DFT results

Ti2SnN, (11-20) film, about 8 Å thick (on the ordered crystal's own axes), with Pb for the outermost Sn by hybrid DFT (HSE06) -> work function 3.49 eV
Sc3Se, slab model of the (001) surface, ≈8 Å thick, Sc → In substitution at the outermost Sc sites by DFT (PBEsol) -> work function 3.94 eV
orthorhombic RuCo4Ni [Amm2], (110) slab, 6.4 Å slab by vdW-DF2 -> work function 5.04 eV
orthorhombic IrAlO4 [Cmmm], (100) slab, 6.2 Å slab by hybrid DFT (HSE06) -> work function 7.87 eV